Q: What does PBEsol give for Al5N4P in Imm2, No. 44?
A: The lowest zone-center optical phonon frequency (negative if imaginary) is 147.2 1/cm.

Task: estimate the HSE06 result for CaZn2Si2 (calcium zinc silicide) in I4/mmm, No. 139.
Answer: lowest zone-center optical phonon frequency (negative if imaginary) -58.45 1/cm